Simulation summary

r²SCAN predicts that Ag₂PdO₂ (No. 71) has an electron effective mass m_n* (density of states) of 0.66 m_e, an effective density of states for electrons at T = 300 K of 1.3e+19 cm^-3, an E_CB2 − E_CB1 of 1.64 eV, an effective hole mass of 0.73 m_e, a m*_DOS,h of 2.6 m_e and an effective DOS N_v (T = 300 K) of 1e+20 cm^-3.

r²SCAN predicts that Sr₇O(BO₃)₄ (No. 15) has an electron effective mass m_n* (density of states) of 1.8 m_e, an effective density of states for electrons at T = 300 K of 6.2e+19 cm^-3, an E_CB2 − E_CB1 of 0.51 eV, an effective hole mass of 36 m_e, a m*_DOS,h of 16 m_e and an effective DOS N_v (T = 300 K) of 1.7e+21 cm^-3.